DFT results

Crystal; Space group; Case; Method; Result
cubic Hf3InN; Pm-3m, no. 221; -; PET-OMat-S (machine-learned potential); lowest optical phonon at the zone centre (negative if imaginary) 99.19 cm⁻¹
GaNbO4; C2/m; +1.5% biaxial strain in the (001) plane; DFT (PBEsol); "lowest optical phonon at the zone centre (negative if imaginary) 95.08 cm⁻¹; mean electronic relative permittivity 4.614; long-wavelength refractive index (mean over directions) 2.148"
rhombohedral Mg4SnSe2Te3; R3m, no. 160; -; r2SCAN meta-GGA; lowest optical phonon at the zone centre (negative if imaginary) 45.85 cm⁻¹
ZnHfO3; R3c; on the lattice of ZnGeO3; r2SCAN meta-GGA; "lowest optical phonon at the zone centre (negative if imaginary) 135.7 cm⁻¹; mean electronic relative permittivity 4.425; long-wavelength refractive index (mean over directions) 2.103; birefringence (extraordinary less ordinary index) -0.084"
PdNiSn4; P4/mmm; -; HSE06 hybrid DFT; lowest optical phonon at the zone centre (negative if imaginary) 74.92 cm⁻¹
orthorhombic Ga2NSb; Pmc2_1, no. 26; [100] axis strained uniaxially by +1.2%; PET-OMat-S (machine-learned potential); lowest optical phonon at the zone centre (negative if imaginary) 52.06 cm⁻¹
trigonal MgZn5Te6; P3m1, no. 156; -; r2SCAN meta-GGA; "lowest optical phonon at the zone centre (negative if imaginary) 24.11 cm⁻¹; mean electronic relative permittivity 7.258; long-wavelength refractive index (mean over directions) 2.694"
monoclinic Al2Se3; Cc, no. 9; (001) in-plane biaxial strain of +1%; DFT (PBEsol); "lowest optical phonon at the zone centre (negative if imaginary) 47.00 cm⁻¹; mean electronic relative permittivity 6.231; long-wavelength refractive index (mean over directions) 2.496"
rhombohedral W2NiAl3; R-3m, no. 166; -; DFT (PBEsol); lowest optical phonon at the zone centre (negative if imaginary) 117.6 cm⁻¹
tetragonal K2NaNbO8; I-42m, no. 121; -; DFT (PBEsol); "lowest optical phonon at the zone centre (negative if imaginary) 43.78 cm⁻¹; mean electronic relative permittivity 2.865; long-wavelength refractive index (mean over directions) 1.693; birefringence (extraordinary less ordinary index) -0.012"
tetragonal SrPbN2; I-42d, no. 122; -; DFT (PBEsol); lowest optical phonon at the zone centre (negative if imaginary) 99.51 cm⁻¹
orthorhombic Al5As4Sb; Imm2, no. 44; -; r2SCAN meta-GGA; "lowest optical phonon at the zone centre (negative if imaginary) 67.87 cm⁻¹; mean lattice thermal conductivity at 300 K 46.60 W/(m K); mean lattice thermal conductivity at 300 K with a single isotope of each element 47.19 W/(m K)"